First-principles data

La3Pt4In4 (Immm) / RPBE / energy of hydrogen adsorption with the revised Perdew–Burke–Ernzerhof (RPBE) functional: -0.20 eV
Pd4GeAs3 (Pm), (011) surface / r2SCAN / E_surf: 0.61 J m⁻²
Pr5CoSb2 (Pnma) / r2SCAN+rVV10 (remark: 4f moments left out) / total magnetic moment per atom: 0.00 μ_B/atom
hexagonal CdTe, interstitial Co atom / r2SCAN+rVV10 (remark: may include the filling of a band) / binding energy of an extra cobalt atom to the host lattice: -2.74 eV
Ti7TaN8 (Fm-3m) / r2SCAN / E_f: -1.84 eV per atom
Sr2ZnTeO6 (C2/m) / r2SCAN / E_f: -2.25 eV per atom
YHf3N4 (Cmmm) / r2SCAN / E_f: -1.91 eV per atom
Zr3Si (P4_2/n), (130) surface / PBEsol / workfunction: 3.67 eV